| Compound | Space group | Theory | net spin moment [μB/atom] |
|---|---|---|---|
| PuOBr | P4/nmm | r²SCAN+U | 1.67 |